DFT results

Compound, Case, Functional, Remark, Result
α-cristobalite SiO2(101) with 2.4 OSiMe3 and 2.4 OH per nm², "surface O atom (bonded to H and Si, and to Hf of the adsorbate; 3.3 Å below the adsorbate-free surface's top heavy atom) beside intact adsorbed HfF4, coverage 0.61 per nm²", r²SCAN+rVV10, one of several forms of this termination, O-H bond distance 0.97 angstrom; O-Si bond distance 1.67 angstrom; O–Hf(ads) bond length 2.31 angstrom
pristine monoclinic HfO2(-111), "surface O atom (bonded to H and 2 Hf; 0.1 Å above the adsorbate-free surface's top heavy atom) beside reacted acetylacetone (enol) (split into C5H7O2 (on Hf) and H (on O)), adsorbed at a surface density of 0.76 × 10¹⁴ per cm²", r²SCAN+rVV10, other products may be lower, O-H bond distance 0.97 angstrom; minimum bond distance r_min(O–Hf) 2.15 angstrom; maximum O–Hf bond length 2.20 angstrom
hydroxyl-covered (0001) face of alpha-Al2O3 bearing 15.3 bridged OH groups per square nanometre, "surface O atom (bonded to H and 2 Al, and to Zn of the adsorbate; donating 2 H bonds to O; level with the adsorbate-free surface's top heavy atom; one of 2 alike) beside the adsorbed product of the step O-H* + ZnEt2 → O-ZnEt* + C2H6, adsorbed at a surface density of 0.73 × 10¹⁴ per cm²", r²SCAN+rVV10, the product may have lower forms, O-H bond distance 0.98 angstrom; minimum bond distance r_min(O–Al) 1.82 angstrom; maximum O–Al bond length 2.00 angstrom; O–Zn(ads) bond length 2.28 angstrom; closest H···O contact among donated hydrogen bonds 2.02 angstrom
amorphous InGaZnO4 with 6.9 OH per nm², "surface O atom (bonded to H and In, and to Al of the adsorbate; donating an H bond to O; 2.0 Å below the adsorbate-free surface's top heavy atom) beside the adsorbed product of the step O-H* + O-AlMe2* → (O)2AlMe* + CH4 (earlier: AlMe3 monomer binds at O-H and loses Me as CH4), coverage 0.86 per nm²", r²SCAN+rVV10, "one small patch, and a learned potential made the glass; the surface is metastable, as it has a lower form; the product may have lower forms", O-H bond distance 0.99 angstrom; O-In bond distance 2.31 angstrom; O–Al(ads) bond length 1.83 angstrom; H···O hydrogen-bond length (as donor) 1.71 angstrom